First-principles data

PBEsol run on isoferroplatinum (FePt3), (111)-oriented surface, d_slab = 8.9 Å (remark: not the ground state; doubtful) finished: density of states within about 0.2 eV of the Fermi energy = 1.045 states/eV per atom